Calculated properties

BP, (10-10) film, about 8 Å thick | RPBE | computed lowest direct band-gap energy E_dir 1.769 eV
ScTaO4 (I-4m2), (100) surface, 5.9 Å film | PBEsol | computed lowest direct band-gap energy E_dir 2.425 eV